Formula & Space group & Theory & Result & observed \\
\hline
FePt$_2$AuO$_6$ & Cmmm & r²SCAN+U & density 10.52 g/cm3 & - \\
Zr$_2$SF & P6$_3$/mmc & DFT (PBE) & density 5.90 g/cm3; signed distance to the hull of all other phases (positive above) 485 meV atom⁻¹; cohesion energy 5.67 eV/atom; DOS at the Fermi level 0.58 per eV per atom & - \\
KCrO$_2$ & I$\bar{4}$2d & r2SCAN meta-GGA & density 3.40 g/cm3; cohesion energy 4.43 eV/atom; DOS at the Fermi level 0.09 per eV per atom & - \\
V$_6$OsSi & Pm$\bar{3}$ & r2SCAN meta-GGA & density 8.28 g/cm3; signed distance to the hull of all other phases (positive above) 28 meV atom⁻¹; cohesion energy 5.54 eV/atom; DOS at the Fermi level 0.72 per eV per atom & - \\
LaFeNiGe2 & I-4m2 & r2SCAN meta-GGA & density 7.44 g/cm3; signed distance to the hull of all other phases (positive above) 76 meV atom⁻¹; cohesion energy 4.77 eV/atom; DOS at the Fermi level 0.62 per eV per atom & - \\
Ca2CoWO6 & P21/c & r²SCAN+U & density 5.97 g/cm3; signed distance to the hull of all other phases (positive above) -11 meV atom⁻¹ & - \\
BaCoGe$_2$O$_6$ & I4/m & r²SCAN+U & density 4.68 g/cm3; signed distance to the hull of all other phases (positive above) 93 meV atom⁻¹ & - \\
KAlS2 & I4/mcm & r²SCAN+rVV10 & density 2.41 g/cm3; signed distance to the hull of all other phases (positive above) 44 meV atom⁻¹; cohesion energy 4.20 eV/atom & - \\
RhTe & P$\bar{3}$m1 & r²SCAN+D4 & density 7.78 g/cm3; signed distance to the hull of all other phases (positive above) 148 meV atom⁻¹; DOS at the Fermi level 0.57 per eV per atom & - \\
Cs$_2$CrI$_4$ & P$\bar{1}$ & r²SCAN+rVV10 & density 4.65 g/cm3; cohesion energy 2.84 eV/atom & - \\
LaFeSi2 & Cmcm & r2SCAN meta-GGA & density 5.60 g/cm3; signed distance to the hull of all other phases (positive above) 3 meV atom⁻¹; cohesion energy 5.06 eV/atom; DOS at the Fermi level 0.39 per eV per atom & - \\
Sr$_2$CoGaO$_5$ & P1 & r²SCAN+U & density 5.34 g/cm3 & - \\
LiFe5O8 & Imma & r²SCAN+U & density 4.70 g/cm3; signed distance to the hull of all other phases (positive above) 32 meV atom⁻¹ & LiFe5O8 (inverse spinel): density 4.752 g/cm³ \\
GdRu$_2$Si$_2$ & I4/mmm & r2SCAN meta-GGA & density 8.25 g/cm3; signed distance to the hull of all other phases (positive above) -167 meV atom⁻¹; cohesion energy 6.13 eV/atom; DOS at the Fermi level 0.46 per eV per atom & - \\
Y4Ni2Ge3Si3 & P6/mmm & r2SCAN meta-GGA & density 5.64 g/cm3; signed distance to the hull of all other phases (positive above) 43 meV atom⁻¹; cohesion energy 5.14 eV/atom; DOS at the Fermi level 0.36 per eV per atom & - \\
CsFeSiO4 & P63 & r²SCAN+U+rVV10 & density 3.94 g/cm3; signed distance to the hull of all other phases (positive above) 13 meV atom⁻¹ & - \\
Zr$_6$H$_7$ & R3m & DFT-LDA & density 5.96 g/cm3; DOS at the Fermi level 0.96 per eV per atom & - \\
BaPd3Pb2 & Pmmn & r2SCAN meta-GGA & density 10.03 g/cm3; signed distance to the hull of all other phases (positive above) 23 meV atom⁻¹; cohesion energy 3.81 eV/atom; DOS at the Fermi level 0.35 per eV per atom & - \\
La$_3$Mn$_2$NbO$_9$ & P321 & r²SCAN+U & density 6.25 g/cm3; signed distance to the hull of all other phases (positive above) 77 meV atom⁻¹ & - \\
Ta$_5$Co$_2$B$_{12}$ & Immm & r2SCAN meta-GGA & density 11.38 g/cm3; signed distance to the hull of all other phases (positive above) 53 meV atom⁻¹; cohesion energy 7.11 eV/atom; DOS at the Fermi level 0.25 per eV per atom & - \\
K$_2$AlF$_5$ & P4/mmm & r²SCAN+rVV10 & density 2.66 g/cm3; signed distance to the hull of all other phases (positive above) 22 meV atom⁻¹; cohesion energy 4.81 eV/atom & K2AlF5 (K2AlF5-3, orthorhombic Pbcn): density 2.97 g/cm³ (single crystal, 293 K, X-ray density, single-crystal X-ray diffraction) \\
NiTeO$_3$·H$_2$O & Ama2 & r²SCAN+U & density 4.39 g/cm3; signed distance to the hull of all other phases (positive above) 14 meV atom⁻¹ & - \\
YNiSn & Pnma & r2SCAN meta-GGA & density 7.28 g/cm3; cohesion energy 4.72 eV/atom; DOS at the Fermi level 0.52 per eV per atom & - \\
AgScZr2O6 & P2/m & r2SCAN meta-GGA & density 3.96 g/cm3; signed distance to the hull of all other phases (positive above) 183 meV atom⁻¹; cohesion energy 6.59 eV/atom & - \\
RbPrSe$_2$ & R$\bar{3}$m & r²SCAN+rVV10 & density 4.87 g/cm3; signed distance to the hull of all other phases (positive above) -151 meV atom⁻¹ & - \\
CrTi$_2$O$_4$ & Fd$\bar{3}$m & r2SCAN meta-GGA & density 4.48 g/cm3; signed distance to the hull of all other phases (positive above) 142 meV atom⁻¹; cohesion energy 6.17 eV/atom; DOS at the Fermi level 0.36 per eV per atom & - \\
Be$_2$(SO$_4$)F$_2$ & I$\bar{4}$2d & DFT (PBE) & density 2.21 g/cm3; signed distance to the hull of all other phases (positive above) 0 meV atom⁻¹; cohesion energy 5.11 eV/atom & - \\
NH$_4$P & P$\bar{1}$ & r²SCAN+D4 & density 1.27 g/cm3; signed distance to the hull of all other phases (positive above) 108 meV atom⁻¹ & - \\
TcOCl2·2H2O & C2/m & r²SCAN+rVV10 & density 2.94 g/cm3; signed distance to the hull of all other phases (positive above) 45 meV atom⁻¹; cohesion energy 3.84 eV/atom; DOS at the Fermi level 0.10 per eV per atom & - \\
Li$_3$MoBr$_6$ & P$\bar{6}$2m & r2SCAN meta-GGA & density 4.07 g/cm3; signed distance to the hull of all other phases (positive above) 23 meV atom⁻¹; cohesion energy 3.18 eV/atom & - \\
Sc$_2$Ni$_3$Si$_4$ & Cmce & DFT (PBE) & density 5.09 g/cm3; signed distance to the hull of all other phases (positive above) 7 meV atom⁻¹; cohesion energy 5.29 eV/atom; DOS at the Fermi level 0.52 per eV per atom & - \\
KFe$_3$F$_7$ & R$\bar{3}$ & r²SCAN+U+rVV10 & density 3.23 g/cm3; signed distance to the hull of all other phases (positive above) 92 meV atom⁻¹ & - \\